Calculated properties

1. IrCp(CO)2 adsorbed on Ir(111) precovered with 5.6 CO per nm², 1.61 nm² cell: rev-vdW-DF2 (remark: this method missed its lab check on clean surfaces; an adsorbate's ring lies on the surface, and has nearly left its metal) binding energy to the surface (negative if bound) -2.50 eV, ΔΔE_ads vs. clean surface (positive = weaker binding) 1.06 eV
2. amorphous SiO2 between W(110) electrodes with 1.8 more O per nm², Al on Si's site (3.0 Å into the amorphous SiO2 from the electrode's outer plane; nearest its centre are Al at 0.0 Å, O at 1.7 Å and O at 1.7 Å) in a stack: PBEsol on r²SCAN geometries (remark: atoms' shifts narrowly missed their lab check; one small model of the interface; the stack has a lower, rebuilt form; includes a wider rearrangement of the stack) change in initial-state Si 2p binding energy caused by the defect at one atom 3.1 Å from its centre -0.45 eV, change in initial-state W 4f binding energy caused by the defect at one atom 3.2 Å from its centre -0.26 eV, change in initial-state Si 2p binding energy caused by the defect at one atom 3.3 Å from its centre -0.49 eV, change in initial-state O 1s binding energy caused by the defect at one atom 3.4 Å from its centre -0.54 eV, initial-state contribution to the defect-induced O 1s binding-energy shift ΔE_B of an individual atom 3.5 Å from the defect center (algebraically lower of 2 distinct shifts at that distance) -0.35 eV, initial-state O 1s core-level shift (CLS) in binding energy due to the defect for a single atom at 3.5 Å from its centre (higher in value of 2 inequivalent sites there) 0.12 eV
3. reaction Ru(CH2CHCH2)2(cod)* → Ru(CH2CHCH2)(CH2CCH2)(cod)* + H* on Ru(0001) precovered with 7.5 O per nm², 1.59 nm² cell, cod: 1,5-cyclooctadiene: harmonic transition-state theory on optB88-vdW//rev-vdW-DF2 (remark: the same calculation in rev-vdW-DF2 missed its lab check on clean surfaces' barriers; may be too fast, as any rise to the separated fragments isn't counted) log10 k_f(200 °C) in s⁻¹ 2.1, log10 k_f(300 °C) in s⁻¹ 4.0, log10 k_f(400 °C) in s⁻¹ 5.3
4. homogeneous gas reaction VOCl3 + Si2H6 → V(SiH3O)(SiH3)Cl3 (addition route): ωB97M-V//ωB97X-D3(BJ) Eckart tunnelling correction κ for the highest-energy TS at 100 °C 1.1, Eckart tunnelling correction κ for the highest-energy TS at 200 °C 1, Eckart tunnelling correction κ for the highest-energy TS at 300 °C 1, Eckart tunnelling correction κ for the highest-energy TS at 400 °C 1
5. thermal atomic layer deposition of Cu on Cu(111) using Cu(hfac)2 followed by O3, doses: 10 Pa for 2 s then 100 Pa for 10 s, with 5 s purges, hfac: hexafluoroacetylacetonate: a mean-field microkinetic model on r²SCAN+rVV10//rev-vdW-DF2 (worse than guessing on published processes) (remark: this model missed its lab check; the growth of metal is probably false, as such processes give oxides; the precursor already loosens a ligand as it lands; the model has no sink for the precursor's carbon, so any that stays limits growth; saturation is unsure, as dense layers rebuild the surface; no growth of Cu, with solid CuF2 favoured; that may be false, as this functional puts deposition too far uphill) net number of Cu atoms deposited per unit area per cycle at 400 °C 0.00 atoms/nm²
6. amorphous InGaZnO_x (In/Ga/Zn molar ratio 3/1/1), O atom (bonded to 4 In; 3.14 Å from the defect) at interstitial H (charge -1; as a hydroxyl; nearest metals In at 2.6 Å, Zn at 2.8 Å, In at 2.8 Å, In at 2.9 Å and In at 3.0 Å): HSE06 on r²SCAN geometries (remark: such values missed their lab check; a learned potential made the glass; it may ionize in a larger cell; metals trap two of the electrons, and in HSE06 such forms are almost never as stable as charge +1; includes a lasting rearrangement of the glass) nuclear quadrupole coupling constant C_Q of ¹⁷O 2.44 MHz
7. V_O + 2H defect close to the orthorhombic Hf0.5Zr0.5O2(100)/amorphous SiO2 interface, 1.9 Å into the amorphous SiO2 from interface 1: r²SCAN (remark: one site in one model; shallow levels aren't counted; the passivant doesn't stay bonded at the defect; the defect moves or rebonds away from this site) most stable charge state for E_F at the valence band maximum of orthorhombic Hf0.5Zr0.5O2 4 e, stable charge state with the Fermi level at the CBM of orthorhombic Hf0.5Zr0.5O2 -2 e
8. Si/Ti-terminated Ti5Si3(0001) with S in a subsurface interstitial position, 2.1 S atoms/nm², most stable site up to 2.15 Å deep: RPBE on rescaled rev-vdW-DF2 geometries (remark: the same calculation in rev-vdW-DF2 missed its lab check on pure metals) energy change on absorbing S from H2S(g) and releasing H2(g) (negative if energetically favourable) -2.19 eV, relative energy vs. surface S 0.49 eV
9. reaction MoHCp(CO)3* + O* → MoHCp(CO)2* + CO2* on Mo(110) precovered with 11.4 O per nm², 1.75 nm² cell: rev-vdW-DF2 (remark: this method missed its lab check on clean surfaces' barriers; a bond is so stretched that an adsorbate may be little more than its pieces; it may split as it lands; the layer rearranges into a lower form than its reference; the layer has a lower arrangement that the search missed; the barrier may be far too high, as the path may not begin at the reactant's lowest pose; the layer rearranges into a higher form than its reference, and a lower one may exist) transition-state energy relative to the separately adsorbed reactants 2.76 eV
10. the reaction 13 Al(CH3CH(CH2)CH3)3(g) + 9 Cu(P(CH3)3)(acac)(g) → Cu9Al4(s) + 9 Al(CH3CH(CH2)CH3)2(acac)(g) + 21 CH3C(CH2)CH3(g) + 9 P(CH3)3(g) + 21/2 H2(g), acac: acetylacetonate: optB88-vdW//rev-vdW-DF2 (remark: this method missed its lab check, putting depositions too far uphill) electronic contribution to the reaction energy -8.71 eV, Gibbs reaction energy at 200 °C, all gases at 1 bar each -29.54 eV, Gibbs reaction energy at 300 °C, all gases at 1 bar each -33.20 eV, Gibbs reaction energy at 400 °C, all gases at 1 bar each -36.87 eV
11. clean monoclinic HfO2(-111), reaction Ti(OiPr)4 → Ti(OiPr)3* + OiPr* (dissociative adsorption), 1.31 nm² cell: HSE06-D3(BJ)//r²SCAN+rVV10 (remark: not checked against measurements) adsorption energy before reaction (negative if bound) -4.17 eV, reaction energy from separated reactants to product -4.14 eV, reaction energy at the most stable site found, from separated reactants to product -4.20 eV
12. β-ZrF4(100) plus one ZrF4 formula unit, reaction Zr(HCOO)3* + F* + HCOOH(g) → Zr(HCOO)4* + HF(g) at the added Zr atom (originally bonded to 6 F), 1.54 nm² cell: RPBE//r²SCAN+rVV10 (remark: not checked against measurements) reaction energy ΔE for taking up the ligand 0.64 eV
13. oxygen vacancy near the interface between Al2O3 and As-terminated GaAs(001), 1.8 Å into the amorphous Al2O3 from interface 1, the upper As-terminated (001) face of GaAs against Al2O3, total charge +2, reaction: H in the O vacancy + H on a nearby anion → the vacancy + H2: r²SCAN (remark: one path at one site in one model; a carrier stays in the bands, so the reacting atoms have another charge; a lower spin state wasn't relaxed; only H's modes are counted, with one too many at the saddle; not checked against measurements) ΔE_ZPE‡ (forward, H) -0.020 eV, forward-barrier shift from zero-point motion with deuterium -0.014 eV, ZPVE correction to the reverse reaction barrier with H 0.110 eV, zero-point contribution to the barrier of the back reaction with deuterium 0.078 eV, ZPE correction to the reaction energy (H) -0.130 eV, ΔE_ZPE (reaction, D) -0.092 eV
14. aqueous conversion of [GeCl(OH)(H2O)2] (seesaw, singlet) to [GeCl(OH)(H2O)] (trigonal pyramidal, singlet), balanced by liquid water: ωB97M-V/SMD//B3LYP-D4 with no outer waters (remark: not checked against measurements) standard free energy change ΔG° at 25 °C -14.2 kJ mol⁻¹
15. dissociation of cyclo[C(CH3)CH2CH2CH2CH2]* into cyclo[C(CH3)CH2CH2CH2CH]* and H* on Sc/Si-terminated ScSi(010) (c < a < b setting): RPBE//rev-vdW-DF2 (remark: not checked against measurements) surface reaction energy ΔE, each adsorbate in its own cell 0.13 eV
16. abstraction AlF3(g) + GeH3(g) → AlF2(g) + GeH3F(g): ωB97X-D3(BJ) Hirshfeld stockholder charge on the first product's aluminum atom 0.60 e, Ge-F bond length in the second product (bond formed by the reaction) 1.75 Å, Mayer bond order between the newly bonded Ge and F atoms in the second product 0.92, net charge on Ge in the second product from Hirshfeld population analysis 0.41 e
17. TaP (I41md), unsupported 2.85-nm-thick nanosheet with (001) faces, made, 20 atomic layers, unlike faces with the top one Ta-terminated, 300 K, current along the more conductive in-plane <100> axis: PBEsol + non-self-consistent spin-orbit coupling on rescaled r²SCAN geometries (remark: not checked against measurements; functionals differ widely on its moments) ballistic conductance per unit width G/W 11.4 G₀/nm, Sharvin conductance per unit cross section G_Sh/A 0.312 ×10¹⁵ S/m², per-area ballistic conductance ratio (G/A)/(G/A)_bulk 8.72, σ/σ_bulk in the constant relaxation time approximation with τ = τ_bulk 7.43
18. abstraction ZrF4(g) + SiCl3(g) → ZrF3(g) + SiCl3F(g): transition-state theory with Eckart tunneling on CCSD(T)//ωB97X-D3(BJ) (remark: not checked against measurements; its basis overbinds saddles with such heavy atoms, so the barrier is probably too low) log10 rate constant (cm3 molecule-1 s-1, 100 °C, high-P limit) -18.1, log10 rate constant (cm3 molecule-1 s-1, 200 °C, high-P limit) -17.4, log10 rate constant (cm3 molecule-1 s-1, 300 °C, high-P limit) -16.9, log10 rate constant (cm3 molecule-1 s-1, 400 °C, high-P limit) -16.5
19. interstitial H in amorphous In-Si oxide (In:Si = 14:1), 152-atom sample no. 5, Fermi level at the conduction band minimum, against ½H2: DD-PBE0 (remark: a learned potential made the glass; the activation energy is too high, to judge by measurements on In-Ga-Zn oxides) E_f + E_m (lowest formation energy, long-range migration barrier), q = +1 0.00 eV
20. PtAl2 (Fm-3m), Cr migration by the vacancy mechanism, on Al's site, paired with a vacancy of Al, rich limits set by the pure elements or spontaneous vacancies, ignoring other compounds: PBEsol on r²SCAN geometries (remark: the same calculation in r2SCAN missed its lab check; diffusion in real samples may be far faster) Q with thermal equilibrium vacancies (Pt-rich limit) 2.15 eV, Q with thermal equilibrium vacancies (Al-rich limit) 3.45 eV
21. wurtzite ZnO, Zn-site Sb, charge +2, 1 unpaired electron, no free-carrier scattering, 1e20 defects/cm³, averaged over directions: HSE06 (partly with r²SCAN force constants) + T-matrix and Boltzmann transport (remark: the same calculation in r2SCAN missed its lab check on dopants that give free carriers; leaves out scattering by the defect's spin or reorientation) κ_lat at 300 K with the defects modeled as pure mass disorder 44.5 W/(m K)
22. a-SiO2 with 4.1 surface OH sites per nm², band of the Hf-O stretch of OH bonded to Hf (one mode per cell) at the reacting site after the step (O)2Hf(NEtMe)2* + H2O → (O)2Hf(NEtMe)(OH)* + HNEtMe (earlier: Hf(NEtMe)4 binds at O-H and loses NEtMe as HNEtMe, then the grafted group loses NEtMe as HNEtMe to another O-H), 1.5 nm² cell: r²SCAN+rVV10 (remark: not checked against measurements; one small patch, and a learned potential made the glass; the product may have lower forms; less sure, as it couples to atoms that were held) out-of-plane IR intensity per cell 88 km/mol
23. amorphous In-Ga oxide (In:Ga = 1:5), O atom (bonded to 3 Ga; 3.24 Å from the defect) at an O vacancy (charge 0; the missing O was bonded to 1 In and 2 Ga; nearest metals Ga at 1.5 Å, In at 1.8 Å, Ga at 2.3 Å, Ga at 3.2 Å and Ga at 3.4 Å): LAK on r²SCAN geometries (remark: such values missed their lab check; a learned potential made the glass) nuclear quadrupole coupling constant C_Q of ¹⁷O 4.42 MHz
24. Ge4SeS3 (P-1), Cd on Ge's site, an ordered alloy, on the 2i site with 3 S neighbours at a mean 2.44 Å: r²SCAN+rVV10 Cd–S nearest-neighbour bond length for charge 0 2.58 Å, displacement of Cd from the lattice site in charge state 0 0.34 Å
25. zircon (ZrSiO4), O-site N, charge +2, spin 1/2, about C1 symmetry, nucleus: O with 1 N at 1.40 Å, 1 Si at 1.78 Å and 2 Zr at 2.45 to 2.53 Å, 1.4 Å from the atom with the most spin: r²SCAN on HSE06 geometries (remark: a lower, rearranged state exists) e²qQ/h for ¹⁷O -12.8 MHz, Voronoi spin population of the atom 0.075 electrons
26. AlH(N(CH3)3) adsorbate on the Al/Ru-terminated (110) surface of RuAl: rev-vdW-DF2 smallest bond length between Al of the adsorbate and Ru of the surface 2.36 Å, shortest Al-Al bond length at the adsorbate/surface interface 2.78 Å, smallest bond length between H of the adsorbate and Ru of the surface 1.69 Å, intra-adsorbate Al–N bond length 2.03 Å, intra-adsorbate C–N bond length 1.49 Å, intra-adsorbate Al–H bond length 1.95 Å
27. unsupported monolayer graphene, one impact of a neutral 25 eV F atom, incident along the normal, on a line that passes 1.10 Å from C at the top and 1.11 Å from C at the top, slab at 0 K, depths below the host's highest atom, negative above it: r²SCAN molecular dynamics (remark: one trajectory, not a mean) distance from the projectile to the nearest atom at 0.6 fs 2.97 Å, distance from the projectile to the nearest atom at 4.4 fs 2.40 Å, distance from the projectile to the nearest atom at 8.2 fs 1.86 Å, distance from the projectile to the nearest atom at 12.9 fs 1.41 Å, distance from the projectile to the nearest atom at 14.8 fs 1.33 Å, distance from the projectile to the nearest atom at 21.4 fs 1.40 Å
28. protonolysis reaction WOF2I2(g) + HI(g) → WOFI3(g) + HF(g): ωB97M-V//ωB97X-D3(BJ) (remark: this method missed its lab check on transition metals' reaction enthalpies) ΔH_r(T = 298 K) 46.2 kJ mol⁻¹, molar Gibbs energy change on reaction at 100 °C and a pressure of 1 bar 46.2 kJ mol⁻¹, molar Gibbs energy change on reaction at 200 °C and a pressure of 1 bar 46.7 kJ mol⁻¹, molar Gibbs energy change on reaction at 300 °C and a pressure of 1 bar 47.1 kJ mol⁻¹, molar Gibbs energy change on reaction at 400 °C and a pressure of 1 bar 47.7 kJ mol⁻¹
29. lone Zr adatom at a square-microfaceted A step on Ag(111): transition-state theory on PBEsol with r²SCAN+rVV10's prefactor (remark: the same calculation in r2SCAN+rVV10 missed its lab check on barriers; the adatom is metastable, as it's lower once it enters or rearranges the surface; functionals disagree on its spin) hop-over (roll-over) step-descent rate per path at 25 °C 0.00032 s⁻¹, hop-over (roll-over) step-descent rate per path at 100 °C 0.47 s⁻¹, hop-over (roll-over) step-descent rate per path at 250 °C 1900 s⁻¹, hop-over (roll-over) step-descent rate per path at 400 °C 190000 s⁻¹
30. Cl_O in amorphous Ga-Zn oxide (Ga:Zn = 2:1): HISS (remark: a learned potential made the glass; not checked against measurements; some of its traps are shallow in r2SCAN, and may ionise in a larger cell) standard deviation of the (+1/-1) charge transition level over sites 0.41 eV
31. dissociation of adsorbed SiH2I2 into adsorbed SiH2I and adsorbed I on the Si-terminated (011) surface of PtSi (b < a < c setting) precovered with 17.7 Pt per nm², 1.58 nm² cell: harmonic transition-state theory on r²SCAN+rVV10//rev-vdW-DF2 (remark: the same calculation in rev-vdW-DF2 missed its lab check on clean surfaces' barriers; the saddle is mainly another motion than the bond's breaking; further bonds break past the saddle) common logarithm of the reaction probability per molecule striking the surface from the gas at 300 °C 0.0
32. gaseous MoMe6, name: hexamethylmolybdenum: binary-encounter-Bethe (BEB) theory on G0W0 levels//ωB97X-D3(BJ) (remark: not checked against measurements) maximum total EI cross section 27.4 Å², incident electron energy at maximum ionization cross section 68 eV